Calculated properties

At the r2SCAN meta-GGA level, an O vacancy near the interface of SiO2 on Si3N4 (1.4 Å into the amorphous SiO2 from interface 2, at a site bonded to 2 Si) (remark: one site in one model; shallow levels aren't counted; the defect moves or rebonds away from this site) shows an only stable charge state within the gap of amorphous Si$_{3}$N$_{4}$ of 0.00 e.